Calculated properties

Ba$_{2}$Zn$_{2}$Sn in C2/c by HSE06 → density of states N(E) averaged over approximately E$_{F}$ ± 0.2 eV 0.506 states/eV per atom
Pt$_{2}$Zr$_{2}$O in P4/mmm by LDA → density of states N(E) averaged over approximately E$_{F}$ ± 0.2 eV 0.699 states/eV per atom, VRH shear modulus G 61.64 GPa, Young's modulus (Voigt–Reuss–Hill average) 168.7 GPa, elastic stiffness c11 354.6 GPa, elastic stiffness c12 149.6 GPa, elastic stiffness c13 143.2 GPa
Cd2OTe in I-42d, -1.5% biaxial strain in the (100) plane by PBEsol → density of states N(E) averaged over approximately E$_{F}$ ± 0.2 eV 0.143 states/eV per atom, strain-induced change in total energy 1.439 meV/atom, direction-averaged in-plane stress σ$_{ip}$ (positive for tension) -0.651 GPa
Y$_{2}$Mn$_{3}$CoGe$_{4}$ in P$\bar{4}$m2 by r²SCAN → density of states N(E) averaged over approximately E$_{F}$ ± 0.2 eV 0.530 states/eV per atom, spin polarization near the Fermi level -43.89 %, maximum atom-resolved spin moment 3.784 μB
La5P4Sb in C2/m, -0.5% biaxial strain in the (001) plane by PBEsol (remark: doubtful: the average over energy may be far from the value at the Fermi level itself, and can even change the other way) → density of states N(E) averaged over approximately E$_{F}$ ± 0.2 eV 0.170 states/eV per atom
Sc$_{4}$RuIr in I422, at 4 gigapascals by r²SCAN → density of states N(E) averaged over approximately E$_{F}$ ± 0.2 eV 0.895 states/eV per atom, VRH shear modulus G 32.43 GPa, Young's modulus (Voigt–Reuss–Hill average) 89.30 GPa, elastic stiffness c11 181.3 GPa, elastic stiffness c12 111.6 GPa, elastic stiffness c13 70.08 GPa
Eu$_{2}$BiSb$_{2}$ in Immm, +2% uniaxial deformation along [010] by r²SCAN → density of states N(E) averaged over approximately E$_{F}$ ± 0.2 eV 1.438 states/eV per atom, spin polarization near the Fermi level 80.39 %, maximum atom-resolved spin moment 6.463 μB
Pd$_{3}$Co$_{2}$In$_{2}$ in C2/m, biaxially strained by +3% in the (100) plane, cell otherwise fixed by MVS (remark: doubtful: the average over energy may be far from the value at the Fermi level itself, and can even change the other way) → density of states N(E) averaged over approximately E$_{F}$ ± 0.2 eV 0.781 states/eV per atom
Y2PdAu3Ga4 in P-4m2, on the lattice of Y2PdCu3Ga4 by r²SCAN → density of states N(E) averaged over approximately E$_{F}$ ± 0.2 eV 0.414 states/eV per atom
Ti$_{2}$AuAl in I4/mmm by GW (G0W0 from PBE) → density of states N(E) averaged over approximately E$_{F}$ ± 0.2 eV 1.287 states/eV per atom, average electron speed at the Fermi level 3.099 10⁵ m/s
PbHg$_{4}$S$_{5}$ in I4/mmm by LDA (VWN) → density of states N(E) averaged over approximately E$_{F}$ ± 0.2 eV 0.358 states/eV per atom
Ba$_{2}$CoPO$_{6}$ in Fm$\bar{3}$m by r²SCAN (remark: doubtful: the run may have ended in a false, metastable or unconverged electronic or spin state) → density of states N(E) averaged over approximately E$_{F}$ ± 0.2 eV 0.450 states/eV per atom
Zr$_{6}$RuRh in I4/mmm, -1.2% equibiaxial strain in (001) by r²SCAN → density of states N(E) averaged over approximately E$_{F}$ ± 0.2 eV 0.916 states/eV per atom, strain-induced change in total energy 3.613 meV/atom, direction-averaged in-plane stress σ$_{ip}$ (positive for tension) -2.401 GPa
cesium tetrafluoroaurate(III) (CsAuF$_{4}$) in P4/mmm by PBEsol → density of states N(E) averaged over approximately E$_{F}$ ± 0.2 eV 0.162 states/eV per atom
Au5Zn3 in P4/mmm, at 10 GPa by optPBE-vdW → density of states N(E) averaged over approximately E$_{F}$ ± 0.2 eV 0.241 states/eV per atom
TiTa$_{2}$Mo$_{5}$ in I4/mmm, -1.6% uniaxial deformation along [110] by LDA → density of states N(E) averaged over approximately E$_{F}$ ± 0.2 eV 0.763 states/eV per atom
TiPt$_{2}$Se$_{3}$Te$_{3}$ in P3m1, in the unit cell of HfPt$_{2}$Se$_{3}$Te$_{3}$ by rVV10 → density of states N(E) averaged over approximately E$_{F}$ ± 0.2 eV 0.364 states/eV per atom, VRH shear modulus G 22.57 GPa, Young's modulus (Voigt–Reuss–Hill average) 56.32 GPa, elastic stiffness c11 110.4 GPa, elastic stiffness c12 32.01 GPa, elastic stiffness c13 20.78 GPa
CoTi$_{2}$Si$_{2}$ in C2/m by HSE06 → density of states N(E) averaged over approximately E$_{F}$ ± 0.2 eV 0.475 states/eV per atom
EuCo$_{4}$As$_{3}$ in P4/mmm by r²SCAN → density of states N(E) averaged over approximately E$_{F}$ ± 0.2 eV 0.524 states/eV per atom, spin polarization near the Fermi level 15.50 %, maximum atom-resolved spin moment 6.462 μB
Pt$_{4}$In$_{3}$Sn in Fmmm, in the unit cell of Pt$_{4}$In$_{3}$Ga by r²SCAN → density of states N(E) averaged over approximately E$_{F}$ ± 0.2 eV 0.310 states/eV per atom, VRH shear modulus G 24.87 GPa, Young's modulus (Voigt–Reuss–Hill average) 71.61 GPa, ν$_{H}$ 0.440, longitudinal sound speed in the polycrystalline material 3.908 km/s, shear sound speed (polycrystalline) 1.281 km/s
GeSb$_{2}$Se$_{2}$Te$_{2}$ in R$\bar{3}$m by LDA (remark: doubtful: the average over energy may be far from the value at the Fermi level itself, and can even change the other way) → density of states N(E) averaged over approximately E$_{F}$ ± 0.2 eV 0.434 states/eV per atom
CoCuAuNi$_{2}$ in P4mm, biaxially strained by +1.6% in the (001) plane, cell otherwise fixed by LDA → density of states N(E) averaged over approximately E$_{F}$ ± 0.2 eV 1.052 states/eV per atom, spin polarization near the Fermi level -57.56 %, maximum atom-resolved spin moment 1.721 μB
iron monosilicide (FeSi) in Pm$\bar{3}$m by N12 → density of states N(E) averaged over approximately E$_{F}$ ± 0.2 eV 0.390 states/eV per atom
TiCo in Pnma by HISS (remark: doubtful: it relaxed to a cell whose proportions differ from the given one's by over 8%) → density of states N(E) averaged over approximately E$_{F}$ ± 0.2 eV 0.276 states/eV per atom
MoRuCo2 in I4/mmm by r²SCAN → density of states N(E) averaged over approximately E$_{F}$ ± 0.2 eV 1.045 states/eV per atom, average electron speed at the Fermi level 2.692 10⁵ m/s
Hf$_{3}$Zr$_{3}$PdSb$_{2}$ in P$\bar{6}$2m, +3% equibiaxial strain in (0001) by HSE06 → density of states N(E) averaged over approximately E$_{F}$ ± 0.2 eV 0.355 states/eV per atom
TiFeGe in P63/mmc by PBEsol+SOC → density of states N(E) averaged over approximately E$_{F}$ ± 0.2 eV 0.879 states/eV per atom
CoNiCu$_{3}$ in Imm2 by LDA → density of states N(E) averaged over approximately E$_{F}$ ± 0.2 eV 1.017 states/eV per atom, spin polarization near the Fermi level -59.99 %, maximum atom-resolved spin moment 1.469 μB
PtNi$_{7}$ in P$\bar{6}$m2, +1.2% equibiaxial strain in (0001) by r²SCAN → density of states N(E) averaged over approximately E$_{F}$ ± 0.2 eV 1.458 states/eV per atom, spin polarization near the Fermi level -79.11 %, maximum atom-resolved spin moment 0.841 μB, direction-averaged in-plane stress σ$_{ip}$ (positive for tension) 4.321 GPa
LaOs2Hg2C in P4/mmm by r²SCAN → density of states N(E) averaged over approximately E$_{F}$ ± 0.2 eV 0.650 states/eV per atom
rutile vanadium(IV) oxide in P4$_{2}$/mnm, applied [110]–[001] shear of +1.12% by PBEsol+SOC → density of states N(E) averaged over approximately E$_{F}$ ± 0.2 eV 0.516 states/eV per atom, maximum atom-resolved spin moment 1.029 μB, largest absolute orbital contribution to an atom's magnetic moment 0.024 μB
UIr$_{2}$Ge$_{2}$ in I4/mmm, +2% equibiaxial strain in (001) by optB86b-vdW (remark: not the ground state) → density of states N(E) averaged over approximately E$_{F}$ ± 0.2 eV 1.582 states/eV per atom, spin polarization near the Fermi level 66.61 %, maximum atom-resolved spin moment 2.059 μB